DFT results

DFT-PBE gives In2Cr3O12 (space group C2) (no spin) a density of 2.66 g/cm3 and an energy of cohesion of 4.81 eV per atom.

r²SCAN+rVV10 gives Mn<sub>2</sub>TaAs<sub>2</sub>F<sub>3</sub> (space group #5) a density of 5.88 g/cm3, a signed distance to the hull of all other phases (positive above) of 251 meV per atom and an energy of cohesion of 4.64 eV per atom.